Simulation summary

formula & space group & system & theory & remark & result \\
\hline
Ba3CrN3 & P63/m & r2SCAN structure & GGA-PBEsol & the structure isn't fully relaxed & ballistic conductance per unit area across the (0001) plane 0.129 ×10¹⁵ S/m²; ballistic conductance per unit area across the (10$\bar{1}$0) plane 0.0169 ×10¹⁵ S/m²; ballistic conductance per unit area across the (11$\bar{2}$0) plane 0.0168 ×10¹⁵ S/m²; ballistic conductance per unit area across the (10$\bar{1}$1) plane 0.103 ×10¹⁵ S/m² \\
intermetallic Nb$_{3}$Be$_{2}$ & P4/mbm & relaxed using the r2SCAN functional & GGA-PBEsol & - & ballistic conductance per unit area across the (001) plane 0.903 ×10¹⁵ S/m²; ballistic conductance per unit area across the (100) plane 0.741 ×10¹⁵ S/m²; ballistic conductance per unit area across the (110) plane 0.693 ×10¹⁵ S/m²; ballistic conductance per unit area across the (101) plane 0.882 ×10¹⁵ S/m²; ballistic conductance per unit area across the (111) plane 0.860 ×10¹⁵ S/m² \\
orthorhombic PdSi & - & - & r2SCAN + SOC & not checked against measurements & ballistic conductance per unit area across the (001) plane 0.456 ×10¹⁵ S/m²; ballistic conductance per unit area across the (100) plane 0.609 ×10¹⁵ S/m²; ballistic conductance per unit area across the (010) plane 0.487 ×10¹⁵ S/m²; ballistic conductance per unit area across the (110) plane 0.538 ×10¹⁵ S/m²; ballistic conductance per unit area across the (101) plane 0.578 ×10¹⁵ S/m²; ballistic conductance per unit area across the (011) plane 0.495 ×10¹⁵ S/m² \\
B2 ScAl & - & relaxed using the r2SCAN functional & GGA-PBEsol & - & ballistic conductance per unit area across the (001) plane 0.374 ×10¹⁵ S/m²; ballistic conductance per unit area across the (110) plane 0.384 ×10¹⁵ S/m²; ballistic conductance per unit area across the (111) plane 0.377 ×10¹⁵ S/m² \\
orthorhombic NiSi & Pnma & - & r2SCAN + SOC & not checked against measurements & ballistic conductance per unit area across the (001) plane 0.509 ×10¹⁵ S/m²; ballistic conductance per unit area across the (100) plane 0.638 ×10¹⁵ S/m²; ballistic conductance per unit area across the (010) plane 0.559 ×10¹⁵ S/m²; ballistic conductance per unit area across the (110) plane 0.602 ×10¹⁵ S/m²; ballistic conductance per unit area across the (101) plane 0.623 ×10¹⁵ S/m²; ballistic conductance per unit area across the (011) plane 0.560 ×10¹⁵ S/m² \\
strontium palladium boride SrPd$_{4}$B & Pnma & r²SCAN geometry, b < a < c setting & GGA-PBEsol & - & ballistic conductance per unit area across the (001) plane 0.230 ×10¹⁵ S/m²; ballistic conductance per unit area across the (100) plane 0.415 ×10¹⁵ S/m²; ballistic conductance per unit area across the (010) plane 0.287 ×10¹⁵ S/m²; ballistic conductance per unit area across the (110) plane 0.343 ×10¹⁵ S/m²; ballistic conductance per unit area across the (101) plane 0.380 ×10¹⁵ S/m²; ballistic conductance per unit area across the (011) plane 0.280 ×10¹⁵ S/m² \\
zirconium nickel antimonide ZrNiSb & Pnma & r²SCAN geometry, b < a < c setting & HSE06 & - & ballistic conductance per unit area across the (001) plane 0.270 ×10¹⁵ S/m²; ballistic conductance per unit area across the (100) plane 0.407 ×10¹⁵ S/m²; ballistic conductance per unit area across the (010) plane 0.320 ×10¹⁵ S/m²; ballistic conductance per unit area across the (110) plane 0.330 ×10¹⁵ S/m²; ballistic conductance per unit area across the (101) plane 0.368 ×10¹⁵ S/m²; ballistic conductance per unit area across the (011) plane 0.311 ×10¹⁵ S/m² \\
fluorite-type LaH$_{2}$ & - & relaxed using the r2SCAN functional & r2SCAN + SOC & - & ballistic conductance per unit area across the (001) plane 0.413 ×10¹⁵ S/m²; ballistic conductance per unit area across the (110) plane 0.426 ×10¹⁵ S/m²; ballistic conductance per unit area across the (111) plane 0.451 ×10¹⁵ S/m² \\
strontium nitride Sr$_{2}$N & R$\bar{3}$m & relaxed using the r2SCAN functional & r²SCAN & without dispersion, so weakly bound layers or chains may lie too far apart & ballistic conductance per unit area across the (0001) plane 0.0733 ×10¹⁵ S/m²; ballistic conductance per unit area across the (10$\bar{1}$0) plane 0.249 ×10¹⁵ S/m²; ballistic conductance per unit area across the (11$\bar{2}$0) plane 0.250 ×10¹⁵ S/m²; ballistic conductance per unit area across the (10$\bar{1}$1) plane 0.247 ×10¹⁵ S/m² \\
intermetallic Au$_{2}$Be & I4/mmm & relaxed using the r2SCAN functional & r2SCAN + SOC & - & ballistic conductance per unit area across the (001) plane 0.792 ×10¹⁵ S/m²; ballistic conductance per unit area across the (100) plane 0.834 ×10¹⁵ S/m²; ballistic conductance per unit area across the (110) plane 0.808 ×10¹⁵ S/m²; ballistic conductance per unit area across the (101) plane 0.823 ×10¹⁵ S/m²; ballistic conductance per unit area across the (111) plane 0.823 ×10¹⁵ S/m² \\
intermetallic YPt$_{2}$In & P6$_{3}$/mmc & relaxed using the r2SCAN functional & HSE06 & - & ballistic conductance per unit area across the (0001) plane 0.446 ×10¹⁵ S/m²; ballistic conductance per unit area across the (10$\bar{1}$0) plane 0.611 ×10¹⁵ S/m²; ballistic conductance per unit area across the (11$\bar{2}$0) plane 0.599 ×10¹⁵ S/m²; ballistic conductance per unit area across the (10$\bar{1}$1) plane 0.598 ×10¹⁵ S/m² \\
Lu2NiSn6 & Cmmm & r2SCAN structure, axes a < c < b & r²SCAN & - & ballistic conductance per unit area across the (001) plane 0.438 ×10¹⁵ S/m²; ballistic conductance per unit area across the (100) plane 0.506 ×10¹⁵ S/m²; ballistic conductance per unit area across the (010) plane 0.233 ×10¹⁵ S/m²; ballistic conductance per unit area across the (110) plane 0.499 ×10¹⁵ S/m²; ballistic conductance per unit area across the (101) plane 0.457 ×10¹⁵ S/m²; ballistic conductance per unit area across the (011) plane 0.434 ×10¹⁵ S/m² \\
alpha-ThSi2-type LaGe2 & I41/amd & r2SCAN structure & LAK & - & ballistic conductance per unit area across the (001) plane 0.441 ×10¹⁵ S/m²; ballistic conductance per unit area across the (100) plane 0.365 ×10¹⁵ S/m²; ballistic conductance per unit area across the (110) plane 0.395 ×10¹⁵ S/m²; ballistic conductance per unit area across the (101) plane 0.380 ×10¹⁵ S/m²; ballistic conductance per unit area across the (111) plane 0.402 ×10¹⁵ S/m² \\
lutetium palladium silicide LuPd$_{2}$Si$_{2}$ & I4/mmm & relaxed using the r2SCAN functional & r²SCAN & - & ballistic conductance per unit area across the (001) plane 0.840 ×10¹⁵ S/m²; ballistic conductance per unit area across the (100) plane 0.583 ×10¹⁵ S/m²; ballistic conductance per unit area across the (110) plane 0.557 ×10¹⁵ S/m²; ballistic conductance per unit area across the (101) plane 0.638 ×10¹⁵ S/m²; ballistic conductance per unit area across the (111) plane 0.581 ×10¹⁵ S/m² \\
antiperovskite La$_{3}$AlN & - & relaxed using the r2SCAN functional & HSE06 & without dispersion, so weakly bound layers or chains may lie too far apart & ballistic conductance per unit area across the (001) plane 0.290 ×10¹⁵ S/m²; ballistic conductance per unit area across the (110) plane 0.301 ×10¹⁵ S/m²; ballistic conductance per unit area across the (111) plane 0.309 ×10¹⁵ S/m² \\
LuZn3 & Pnma & r2SCAN structure, axes b < a < c & r²SCAN & - & ballistic conductance per unit area across the (001) plane 0.328 ×10¹⁵ S/m²; ballistic conductance per unit area across the (100) plane 0.464 ×10¹⁵ S/m²; ballistic conductance per unit area across the (010) plane 0.530 ×10¹⁵ S/m²; ballistic conductance per unit area across the (110) plane 0.520 ×10¹⁵ S/m²; ballistic conductance per unit area across the (101) plane 0.460 ×10¹⁵ S/m²; ballistic conductance per unit area across the (011) plane 0.511 ×10¹⁵ S/m² \\